Calculated properties

We ran r²SCAN on PbCdF4 (P4/mmm) and found that its net magnetization is 0.00 Bohr magnetons per atom.
When β-HgCrO4 is calculated with r²SCAN+rVV10, the net magnetization is 0.00 Bohr magnetons per atom.
When Na5(N3)Cl4 (C2/m) is calculated with r²SCAN, the net magnetization is 0.00 Bohr magnetons per atom.
When Ag2PbO2 (C2/c) is calculated with r²SCAN+rVV10, the net magnetization is 0.00 Bohr magnetons per atom.
We ran r²SCAN on Sc3Sn7 (Cmmm) and found that its net magnetization is 0.00 Bohr magnetons per atom.
When YCu2HgP2 (P-3m1) is calculated with r²SCAN, the net magnetization is 0.00 Bohr magnetons per atom.
When BiScO3 (R-3) is calculated with r²SCAN+D4, the net magnetization is 0.00 Bohr magnetons per atom.
We ran r²SCAN on Ac2AuSi (Amm2) and found that its net magnetization is 0.00 Bohr magnetons per atom.
We ran r²SCAN on Be4P6N12Se (I-43m) and found that its net magnetization is 0.00 Bohr magnetons per atom.
We ran r²SCAN on TmMg2 (P4/nmm) (remark: 4f moments left out; the magnetic order is undecided) and found that its net magnetization is 0.12 Bohr magnetons per atom.
When Ac2O2(SO4) (C2/c) is calculated with r²SCAN, the net magnetization is 0.00 Bohr magnetons per atom.
We ran vdW-DF3-opt2 on SnP2S6 (R3) and found that its net magnetization is 0.00 Bohr magnetons per atom.